YRu2Ga2B (P4/mmm), neutral B-on-Ga antisite, 24-atom cell, from the pure elements / r2SCAN+D3(BJ)+SOC / formation energy: 1.24 eV
(11-20) Ti4C2PSe surface (No. 187), d_slab = 8.0 Å / HSE06 / electronic density of states near the Fermi level (within about 0.2 eV): 0.322 states/eV per atom
(010) Pt5Sn surface (No. 65), d_slab = 11.9 Å / TM / electron work function: 5.39 eV
(10-10) Mg4Rh2PtAu surface (No. 166), d_slab = 5.1 Å / r2SCAN+SOC / electronic density of states near the Fermi level (within about 0.2 eV): 0.510 states/eV per atom
L12 VCo3, nickel substitutional on vanadium, on 1 of 8 sublattice sites / optB86b-vdW (remark: doubtful: it includes the strain energy of another functional's geometry) / substitution energy: 2.08 eV
(100) Ta7Nb surface (No. 139), d_slab = 4.6 Å / vdW-DF2 / electron work function: 4.80 eV
Nb3Rh7 (C2/m) / OFR2 / calculated bandgap: 0.00 eV
Cr3Si4 (I4/mmm), (110) surface, 6.4 Å film / PET-OMat-S (machine-learned potential) / surface energy γ: 1.81 J m-2
VRuCoNi (No. 47) / SCAN (remark: doubtful: it includes the strain energy of another functional's geometry) / heat of formation: -0.20 eV per atom
(11-20) HfZrNb2N4 surface (No. 156), d_slab = 7.6 Å / r²SCAN / mean distance to the closest neighbouring atom: 2.126 angstrom / distance between the top and bottom atomic planes of the slab: 6.239 angstrom / separation of the closest pair of atoms: 1.986 angstrom
CoSb2O3Br2, sulfur substitutional on oxygen (site 2 of 2) in a sheet, on 1 of 12 sublattice sites / HSE06 (remark: not the ground state; doubtful) / electron affinity χ: 3.67 eV
MnSeF (P3m1), sheet, 3 layers / rVV10 / electronic density of states near the Fermi level (within about 0.2 eV): 0.360 states/eV per atom / near-EF spin polarization: 99.74 % / largest on-site spin moment: 3.795 Bohr magnetons
(100) V5Pd surface (No. 12), d_slab = 17.7 Å / r²SCAN / electronic density of states near the Fermi level (within about 0.2 eV): 0.910 states/eV per atom
Sr2SnGe2 (No. 127) / HISS / electronic density of states near the Fermi level (within about 0.4 eV): 0.350 states/eV per atom
iridium (Ir), substitutional zirconium atom, on 1 of 27 sublattice sites / HSE03 / electronic density of states near the Fermi level (within about 0.4 eV): 0.707 states/eV per atom
YFe2Ga2C (No. 123), neutral gallium antisite on the iron site, pure-element reservoirs, 24-atom supercell / PBEsol / formation energy: 2.61 eV
ZrTiS4, niobium substitutional on zirconium in a sheet, on 1 of 6 sublattice sites / HSE06 / electron work function: 5.71 eV
BaSrGeO4 (No. 11), lanthanum substitutional on barium, x_La = 25% / r²SCAN (remark: doubtful: the cells may differ in a second way, such as a distortion that only some of them made, so their differences needn't come from the stated change) / relative change in volume per atom: 0.840 %
UFe5Si3 (No. 123) / PBEsol (remark: doubtful) / lattice parameter a: 3.869 angstrom / lattice parameter c: 7.465 angstrom
(100) In3Al2P3As2 surface (No. 44), d_slab = 8.2 Å / sX-LDA / ionisation energy: 5.54 eV
Ru2NiB2 (No. 127), cobalt substitutional on ruthenium, on 1 of 16 sublattice sites / AM05 / electronic density of states near the Fermi level (within about 0.4 eV): 0.673 states/eV per atom
(001) NaCrF6 surface (No. 225), d_slab = 4.1 Å / r²SCAN / largest on-site spin moment: 0.883 Bohr magnetons
SrRuSi3 (No. 107) / r2SCAN+SOC (remark: doubtful: it includes the strain energy of another functional's geometry) / heat of formation: -0.45 eV per atom
(100) CaNiGe surface (No. 129), d_slab = 6.2 Å / HISS / electron work function: 3.17 eV
K2Mo3As3 (No. 187) / PBEsol / electronic density of states near the Fermi level (within about 0.4 eV): 0.530 states/eV per atom
CdSn3Se4 (R-3m) / PET-OMat-S (machine-learned potential) (remark: without LO-TO splitting) / highest phonon wavenumber at q = 0 (without LO–TO splitting): 154 cm-1
Mg3AuZn2 (No. 123) / BEEF-vdW / average volume per atom: 18.4 Å^3/atom
(100) HfV2P surface (No. 63), d_slab = 8.3 Å / BEEF-vdW / electron work function: 3.77 eV
Zr5Ga3O (P63/mcm), Hf substituting for Zr (17-fold site), 1 in 20 / HSE06 / electronic density of states near the Fermi level (within about 0.4 eV): 0.422 states/eV per atom
WCo2Al (No. 123), chromium substitutional on tungsten, on 1 of 8 sublattice sites / PBEsol / electronic density of states near the Fermi level (within about 0.4 eV): 0.611 states/eV per atom
Sr4IrPd (No. 15) / r²SCAN / average volume per atom: 32.7 Å^3/atom
Ca2NiAgC (P4/mmm), neutral Ag vacancy, 30-atom cell, from the pure elements / r²SCAN / formation energy: 0.38 eV